- YbZn2As2 [P-3m1, no. 164], (11-20) surface, 8.3 Å film: rMS-RPBEl (remark: doubtful: it includes the strain energy of another functional's geometry) surface formation energy 0.62 J/m^2
- SnP2O6F2 [P-3, no. 147], germanium incorporated on the phosphorus sublattice (GeP), 1 in 6: HSE06+D3(BJ) calculated widest band gap in the vicinity of the Fermi level 5.198 eV, calculated energy gap between occupied and unoccupied states 0.643 eV, net magnetic moment of the simulation cell (spin only) 1 μ_B, maximum local spin moment 0.268 μ_B
- Mg15AgSi8 [Cm, no. 8]: r2SCAN meta-GGA density of electronic states g(E) within roughly 0.4 eV on either side of the Fermi level 0.216 states/eV per atom
- Al5P4Sb [I-4, no. 82]: SevenNet-0 (machine-learned potential) heat of formation -0.53 eV/atom